DFT results

[HSE06@PBE] GeO2 in C2221, No. 20, (110) facet, 13.2 Å thick layer: ionization energy = 8.3 eV
[PBEsol+D3] chalcopyrite AlCuTe2, (110) facet, 4.3 Å thick layer: ionization energy = 5.5 eV
[DFT (LDA)] Mo2S3Se in C2/m, sheet, 1 layer (remark: doubtful): ionization energy = 5.6 eV
[DFT-PBE] ordered CdSe0.8Te0.2 in I-4m2, No. 119, (100) facet, 6.7 Å thick layer: ionization energy = 5.4 eV
[DFT-HSE06] brookite TiO2 in Pbca, (010) surface, 9.3 Å film: ionization energy = 9.1 eV; vs observed: TiO2 (anatase, I41/amd): ionisation energy 7.3 eV (valence band maximum relative to vacuum)
[DFT-PBEsol] ZrTiO4 in P2/c, (001) surface, 5.1 Å film: ionization energy = 6.0 eV
[PBE+D3(BJ)] Mo2S4Se2W in Cm, No. 8, sheet, 1-layer slab: ionization energy = 5.6 eV
[HSE06@PBE] GeSi4Sn in Imm2, No. 44, (010) facet, d_slab = 6.0 Å, hydrogen termination: ionization energy = 4.9 eV
[HSEsol] orthorhombic BaH2, (001) facet, 15.5 Å thick layer: ionization energy = 4.3 eV
[DFT-PBE] KLi2PS4 in I-42m, (100) surface, 6.5 Å film: ionization energy = 5.6 eV
[PBE0@PBE] barium telluride (BaTe), (110) film, with a thickness of about 10 Å: ionization energy = 4.9 eV
[PBE+D4] gallium telluride (GaTe), sheet: ionization energy = 5.3 eV